Computed values

compound & case & theory & remark & result \\
\hline
CHOH adsorbed on Mo(110) with a precoverage of 3.6 PF3 nm⁻² & lateral cell area: 1.12 nm² & optB88-vdW//rev-vdW-DF2 & the same calculation in rev-vdW-DF2 missed its lab check on clean surfaces & formation energy relative to CH4(g), H2O(g) and H2(g) 0.72 eV \\
atomic Co adsorbed on Co/Si-terminated CoSi(100) precovered with 12.8 Si per nm² & lateral cell area: 1.17 nm² & RPBE//rev-vdW-DF2 & the same calculation in rev-vdW-DF2 missed its lab check on clean surfaces; the surface itself rearranges & formation energy against Co(s) -0.17 eV; change in adsorption energy relative to the clean surface (positive = weaker binding) -1.13 eV \\
SiHI2 adsorbed on Si-terminated PtSi(011) (axes b < a < c) precovered with 15.8 Si per nm² & lateral cell area: 1.58 nm² & r²SCAN+rVV10//rev-vdW-DF2 & the same calculation in rev-vdW-DF2 missed its lab check on clean surfaces; the surface itself rearranges; the search may have missed a lower arrangement of the layer & formation energy relative to HI(g), SiH4(g) and H2(g) -2.62 eV; change in adsorption energy relative to the clean surface (positive = weaker binding) 0.24 eV \\
vacancy on the Ga site near the interface of Si3N4 on both polar surfaces of Al0.25Ga0.75N & 5.8 Å into the Al0.25Ga0.75N from interface 1, the metal face, (0001), of Al0.25Ga0.75N against Si3N4, at a site bonded to 4 N, Fermi level at the VBM of Al0.25Ga0.75N, against α-Ga & r2SCAN & one site in one model; the defect moves or rebonds away from this site; not checked against measurements & defect formation energy in charge state +3 6.48 eV; defect formation energy in charge state +2 7.00 eV; defect formation energy in charge state +1 7.37 eV \\